First-principles data

Ni6Sn2Si (P-62m) by r²SCAN -> mean Bader effective charge QB of Ni -0.21 e, mean Bader effective charge QB of Sn 0.30 e, mean Bader effective charge QB of Si 0.64 e
La3PdN (P2/m) by r2SCAN+rVV10 -> volume 24.8 Å³/atom
Tm5Sb3 (P63/mcm) by r2SCAN+rVV10 -> net spin magnetic moment with spin-orbit coupling, excluding 4f moments 1.07 μB per formula unit
CsLiReCl6 (P312) by r2SCAN+rVV10 -> cesium 5p occupation number per atom 6.0, occupied Cs 5p band centre relative to the VBM -7.32 eV, rhenium 5d occupation number per atom 4.9, occupied Re 5d band centre relative to the VBM -2.97 eV, chlorine 3p occupation number per atom 5.5, occupied Cl 3p band centre relative to the VBM -2.73 eV